How well do first-principles methods describe U2N2Se (P-3m1)?

### Lattice constant c
| source | value | notes |
|---|---|---|
| DFT (PBEsol) | 6.696 Å | calculated |
| experiment | 6.867 Å | Ce2O2S type, neutron diffraction |
| experiment | 6.856 Å | hexagonal La2O3 type |

### Lattice constant a
| source | value | notes |
|---|---|---|
| DFT (PBEsol) | 3.788 Å | calculated |
| experiment | 3.863 Å | Ce2O2S type, neutron diffraction |
| experiment | 3.862 Å | hexagonal La2O3 type |